Simulation summary

TiCo2Cu intermetallic (space group P4/mmm) by MACE-MPA-0 (machine-learned potential) => Hill-averaged shear modulus G_H 86.68 GPa, VRH-averaged elastic modulus E 225.8 GPa, second-order elastic constant C11 266.1 GPa, second-order elastic constant C12 108.3 GPa, second-order elastic constant C13 180.5 GPa, second-order elastic constant C33 282.9 GPa